Computed values

With DFT-HSE06, we obtain for the neutral point defect V_Zn (4-fold site) in tetragonal LaZn3Si in I4mm, #107 (25-atom cell) a density of states within about 0.4 eV of the Fermi level of 0.270 states/eV per atom. With DFT-r2SCAN, we obtain for a neutral Pt-on-Pd antisite (site 3 of 7) in PtPd14Cu in Amm2 (48-atom cell, from the pure elements) a formation energy of -0.08 eV. Calculations on monoclinic HfTa2Te6 in C2/m, #12 with rVV10 yield a volume of 29.0 Å³/atom. Calculations on the (001) surface of MnP-type NiSi in Pnma (8.3 Å film) with DFT-HSE06 yield a density of states within about 0.2 eV of the Fermi level of 0.295 states/eV per atom. With DFT (LDA), we obtain for the point defect Ta_Ca in monoclinic monocalcium aluminate in P2_1/m, #11 (1 in 4) a net spin moment of the cell of 1 μB and a largest spin moment on one atom of 0.745 μB. Calculations on a (100)-oriented orthorhombic SrMgSi surface in Pnma, #62 (15.5 Å film) with DFT-PBEsol yield a work function of 4.20 eV. With DFT-PBEsol, we obtain for orthorhombic Pt4Zn3Au in Fmm2, #42 a density of states within about 0.4 eV of the Fermi level of 0.402 states/eV per atom, a shear modulus (Hill average) of 43.34 GPa, a Young's modulus (Hill average) of 121.2 GPa, a highest zone-centre vibration of the computed cell of 197.6 cm⁻¹, an energy of mixing from PtZn and PtAu in the Pmmn structure of -0.523 meV/atom and a Poisson's ratio (Hill average) of 0.398. Calculations on trigonal Zr3NbGa2C2 in P3m1, #156 with DFT-PBEsol yield a lowest optical phonon at the zone centre (negative if imaginary) of 72.35 cm⁻¹. Calculations on a (100)-oriented orthorhombic CrIr surface in Pmma, #51 (12.5 Å film) with DFT-HSE06 yield a density of states within about 0.2 eV of the Fermi level of 0.566 states/eV per atom. Calculations on a thin film exposing the (100) face of LaPtAuAl2 (about 9 Å thick (on the ordered crystal's own axes)) with DFT-HSE06 yield a density of states within about 0.2 eV of the Fermi level of 0.473 states/eV per atom. Calculations on the point defect Mn_Mo in cubic TiMo2 in Fd-3m, #227 (1 in 16) with SOGGA11 yield a density of states within about 0.4 eV of the Fermi level of 0.772 states/eV per atom. With optPBE-vdW, we obtain for monoclinic FePdNi4 in C2/m, #12 a density of states within about 0.2 eV of the Fermi level of 0.912 states/eV per atom, a spin polarisation near the Fermi level of -66.99 % and a largest spin moment on one atom of 2.812 μB. With HSE12, we obtain for TaIrSi in Pnma a density of states within about 0.4 eV of the Fermi level of 0.145 states/eV per atom. With DFT-PBEsol, we obtain for Pd14BiPbAs4 in Cmmm a formation energy of -0.34 eV/atom. Calculations on the (111) surface of Rh3Ni in Pm-3m (10.7 Å film) with DFT-r2SCAN (remark: doubtful: it includes the strain energy of another functional's geometry) yield a surface energy of 2.01 J/m2. With PET-OMAD-S (machine-learned potential), we obtain for Bi substituting for As (next to 1 Al and 3 Ga) in Ga5Al3As8 in P-4m2 (1 in 32) a substitution energy of 1.19 eV. Calculations on the point defect Mg_Sn in cubic tin disulfide in Fd-3m, #227 (25% Mg) with DFT-r2SCAN yield a lattice constant a of 10.42 Å, a mean distance from the doped site to its 6 nearest neighbours of 2.607 Å and a change in volume per atom of -0.741 %. With PET-MAD-S 1.6 (machine-learned potential), we obtain for orthorhombic RhAl3 in Cmcm, #63 a volume of 15.2 Å³/atom. With r2SCANh, we obtain for monoclinic MgZnHf2N4 in C2, #5 a median energy of the optical transitions of 7.421 eV. With r2SCAN+rVV10, we obtain for a (110)-oriented orthorhombic ordered CdSe0.5Te0.5 surface in Pmc2_1, #26 (11.5 Å film) a calculated band gap of 1.56 eV. With DFT-r2SCAN, we obtain for inverse spinel cobalt orthotitanate in Imma, #74 (remark: not the ground state) a lattice constant a of 5.886 Å, a lattice constant b of 5.948 Å and a lattice constant c of 8.512 Å. With DFT-r2SCAN, we obtain for a (010)-oriented orthorhombic ordered Ge0.5Si0.5O2 surface in Cmmm, #65 (6.1 Å film) an ionization potential of 8.33 eV. With DFT (LDA), we obtain for tetragonal Sc5CoAg4 in P4/mmm, #123 a density of states within about 0.2 eV of the Fermi level of 0.904 states/eV per atom and a largest spin moment on one atom of 0.000 μB. With DFT-HSE06, we obtain for monoclinic La2Ir2Pt4Zn in C2/m, #12 a density of states within about 0.4 eV of the Fermi level of 0.498 states/eV per atom. Calculations on a (10-10)-oriented trigonal CdZn2Se3 surface in P31m, #157 (6.1 Å film) with DFT-PBEsol yield an electron affinity of 3.82 eV. Calculations on the (010) surface of RhAsS in Pmn21 (9.4 Å film) with DFT-r2SCAN (remark: doubtful) yield a work function of 4.66 eV. Calculations on the point defect Se_P in triclinic La6AsP2Te3 in P-1, #2 (1 in 8) with DFT-r2SCAN yield a density of states within about 0.4 eV of the Fermi level of 0.426 states/eV per atom. With SevenNet-l3i5 (machine-learned potential), we obtain for antiperovskite Sr3SnO a bulk modulus of 36 GPa. Calculations on the neutral point defect V_Cd in rhombohedral Cm3CdO4 in R-3m, #166 (32-atom cell) with PBEsol+U yield a net spin moment of the cell of 0.469 μB and a largest spin moment on one atom of 6.574 μB. With mBEEF, we obtain for the point defect Te_Se in monoclinic La4PtSeS2 in P2/m, #10 (1 in 4) (remark: doubtful: it includes the strain energy of another functional's geometry) a substitution energy of 1.09 eV. With TM, we obtain for rhombohedral CaRuPd2Ga4 in R-3m, #166 a density of states within about 0.4 eV of the Fermi level of 0.406 states/eV per atom. Calculations on monoclinic Mg3CdZn2Se6 in Cm, #8 with PBEsol+D3(BJ) yield a calculated widest gap near the Fermi level of 1.404 eV and a calculated gap between filled and empty levels of 1.404 eV.